Crystal	Case	Theory	Remark	Result
non-crystalline In–Ga–Zn oxide with [In]:[Ga]:[Zn] = 3:1:2	O atom (bonded to 2 In and 2 Zn; 3.59 Å from the defect) at an O vacancy (charge +2; the missing O was bonded to 2 In and 2 Zn; nearest metals Zn at 2.1 Å, In at 2.4 Å, In at 2.5 Å, Zn at 2.5 Å and In at 3.2 Å)	DFT (r2SCAN)	such values missed their lab check; a learned potential made the glass	¹⁷O QCC (C_Q) 3.37 MHz; η_Q 0.28
InGaZnO4 (amorphous, low density, 5.53 g/cm³)	O atom (bonded to 2 In and 1 Ga at 1.88 to 2.16 Å), defect-free quenched configuration #3	LAK on r2SCAN geometries	such values missed their lab check; a learned potential made the glass	¹⁷O QCC (C_Q) 4.52 MHz